Calculated properties

With r²SCAN, we obtain for the (310) surface of SrCu4Sn2 (I4/mcm) (slab: large) an Ead of F using r²SCAN of -2.757 eV.